Simulation summary

crystal; case; functional; remark; Zn 2p core-level shift (CLS) from the mean Zn binding energy in the pristine film [eV]
non-crystalline InGaZnO4; "Zn atom (neighbours O at 1.99, 1.99 and 2.00 Å; H at 1.59 Å; nearest metal Zn at 2.69 Å; 1.59 Å from the defect) at an O vacancy holding two H (charge 0; as two H on metals; the missing O was bonded to 1 Ga and 3 Zn; nearest metals Zn at 1.7 Å, Zn at 1.9 Å, Zn at 2.5 Å, Ga at 3.1 Å and In at 3.4 Å)"; r2SCAN ΔSCF; "not checked against measurements; a learned potential made the glass"; 0.19